hexagonal WTiZnBa$_{3}$O$_{9}$ (P6$_{3}$mc, #186) | r2SCAN meta-GGA | d$_{NN}$(Ti–O): 1.84 angstrom | d$_{NN}$(W–O): 1.88 angstrom | d$_{NN}$(Zn–O): 2.06 angstrom | d$_{NN}$(Ba–O): 2.87 angstrom
monoclinic AlCdAgTe$_{3}$ (Cm, #8) | r2SCAN+rVV10 shifted to the HSE06 gap | calculated E$_{onset}$ − E$_{g}$: 0.28 eV | threshold energy for direct absorption of 10 per micrometer: 2.79 eV | direct absorption coefficient at 589 nm: 3.2 per μm | limiting efficiency of a 0.5-micrometre-thick solar cell based on the direct absorption spectrum: 26.1 %
orthorhombic Ir$_{5}$MoHf$_{6}$ (Cmmm, #65) | r2SCAN meta-GGA | D(E$_{F}$) with spin-orbit interaction: 0.52 per eV per atom
cubic BiRhTh (F$\bar{4}$3m, #216) | r2SCAN+rVV10 | atomic volume: 25.8 Å3/atom